DFT results

Calculations on a neutral Ga vacancy defect in AuGaSe$_2$ [#84] (32-atom cell, chemical potentials of the pure elements) with r2SCAN meta-GGA yield a formation enthalpy of 3.72 eV. With HSE06 hybrid DFT, we obtain for the ScIrGa(001) surface [#62] (7.5-Å-thick slab) a calculated energy band gap of 0.00 eV. Calculations on a neutral K vacancy defect in K$_2$LiSb [#63] (32-atom supercell) with DD-r2SCANH (remark: doubtful) yield a total magnetization of the cell of 1 Bohr magnetons. With HSE06 hybrid DFT, we obtain for the ScInO(11$\bar{2}$0) surface [#166] (10.3-Å-thick slab) (remark: doubtful: it includes the strain energy of another functional's geometry) a surface energy γ of 0.89 J/m2. Calculations on the (010) surface of GaNbO4 [Pnc2] (4.7 Å film) with SevenNet-l3i5 (machine-learned potential) yield a surface energy γ of 0.78 J/m2. With PET-OMat-S (machine-learned potential), we obtain for the MoNiP(010) surface [#62] (10.9-Å-thick slab) a surface energy γ of 2.08 J/m2. Calculations on the (101) surface of Pd4Ni [I4/mmm] (8.1 Å film) with SevenNet-0 (machine-learned potential) yield a surface energy γ of 1.56 J/m2. With DFT-LDA, we obtain for ZrTi$_2$N$_4$ [#63] (remark: doubtful: it includes the strain energy of another functional's geometry) a formation energy of -1.88 eV/atom. With HSE06 hybrid DFT, we obtain for the iron(III) arsenate(100) surface [#31] (8.7-Å-thick slab) (remark: not the ground state) an electron affinity χ of 5.89 eV. With DFT (PBEsol), we obtain for an Ag dopant on a Mo site in MoAl$_5$ [#167] (12.5% Ag doping) an electronic density of states near the Fermi level (within about 0.4 eV) of 0.318 states/eV per atom. Calculations on a Pt dopant on a Pd site in PdCo$_3$SiGe$_3$ [#8] (on 1 of 4 sublattice sites) with TM (remark: doubtful: it includes the strain energy of another functional's geometry) yield a substitution energy E$_{sub}$ of -0.09 eV. Calculations on a thin (110)-oriented layer of zirconium oxide (approximately 7 Å thick) with WC yield an ionization potential of 5.87 eV. Calculations on a vanadium dopant on a Bi site in Bi$_2$Si$_3$O$_9$ [#176] (on 1 of 4 sublattice sites) with HSE06 hybrid DFT (remark: doubtful: it includes the strain energy of another functional's geometry) yield a substitution energy E$_{sub}$ of -2.15 eV. Calculations on La$_3$ZnIn$_2$ [#123] with DFT (PBEsol) yield an electronic density of states near the Fermi level (within about 0.2 eV) of 0.869 states/eV per atom. Calculations on the VZnGa$_2$(100) surface [#119] (5.4-Å-thick slab) with DFT-LDA yield a net magnetization of 0.42 μ_B/atom. Calculations on Ti$_3$Ir$_2$Pd [#123] with DFT-LDA (remark: doubtful: it includes the strain energy of another functional's geometry) yield a formation energy of -0.78 eV/atom. Calculations on a Zn dopant on a Si site in Hf$_3$Si$_2$ [#127] (on 1 of 12 sublattice sites) with rMS-RPBEl (remark: doubtful: it includes the strain energy of another functional's geometry) yield a substitution energy E$_{sub}$ of 1.48 eV. Calculations on Pd10ZnAg [C2/m] with DFT (PBEsol) yield a longitudinal acoustic velocity (polycrystalline average) of 4.718 km s⁻¹, a speed of sound (shear waves, polycrystal) of 2.140 km s⁻¹ and a Θ$_D$ (elastic) of 294.0 K. Calculations on a neutral Cd-on-Hg antisite (site 4 of 6) in CdHg$_6$Te$_7$ [#1] (28-atom cell, chemical potentials of the pure elements) with DFT (PBEsol) yield a formation enthalpy of -0.45 eV. With vdW-DF-cx, we obtain for Pd substituting for Fe in rhombohedral BiFeO3 [R3c] (1 in 6) a total magnetization of the cell of 4 Bohr magnetons and a maximum local spin moment of 3.619 Bohr magnetons. Calculations on Sc$_2$MnRh$_3$ [#65] with HSEsol yield a net magnetization of 0.77 μ_B/atom. With DFT (PBEsol), we obtain for Al substituting for Pt in CoPtNi2 [P4mm] (1 in 8) an electronic density of states near the Fermi level (within about 0.4 eV) of 1.283 states/eV per atom, a degree of spin polarisation around E$_F$ of -54.58 %, a total magnetization of the cell of 25.19 Bohr magnetons and a maximum local spin moment of 1.774 Bohr magnetons. With r2SCAN meta-GGA, we obtain for the ScGaO$_3$(001) surface [#15] (5.3-Å-thick slab) a surface energy γ of 1.43 J/m2. With DFT (PBEsol), we obtain for a neutral Sr-on-Y antisite (site 1 of 3) in SrY$_3$Zn$_4$ [#123] (32-atom supercell) an electronic density of states near the Fermi level (within about 0.4 eV) of 0.794 states/eV per atom. Calculations on Sb8Te3 [C2/m] with rev-vdW-DF2 yield an electronic density of states near the Fermi level (within about 0.4 eV) of 0.192 states/eV per atom. Calculations on TiAuAl [F-43m] with DFT (PBEsol) yield a longitudinal acoustic velocity (polycrystalline average) of 5.038 km s⁻¹, a speed of sound (shear waves, polycrystal) of 2.667 km s⁻¹ and a Θ$_D$ (elastic) of 336.4 K. With DFT (PBEsol), we obtain for the Co$_3$PdNi$_2$(11$\bar{2}$0) surface [#187] (7.6-Å-thick slab) a net magnetization of 1.18 μ_B/atom. With r2SCAN meta-GGA, we obtain for the (010) surface of LaY2ScO6 [Cm] (3.7 Å film) a calculated E$_g$ (direct) of 3.708 eV. With r2SCAN meta-GGA, we obtain for neutral H in an interstitial position in BaIrGaO$_6$ [#149] (27-atom cell, chemical potentials of the pure elements) a formation enthalpy of -1.55 eV. With r2SCAN+D3(BJ), we obtain for the (10-10) surface of AuRhO2 [P63/mmc] (10.6 Å film) an ionization potential of 4.96 eV. Calculations on SrNi$_3$Al$_2$ [#191] with DFT (PBEsol) yield an electronic density of states near the Fermi level (within about 0.4 eV) of 0.449 states/eV per atom. Calculations on In$_2$Ga$_2$BAs$_5$ [#119] with HSE06 hybrid DFT (remark: doubtful: it includes the strain energy of another functional's geometry) yield a formation energy of -0.17 eV/atom.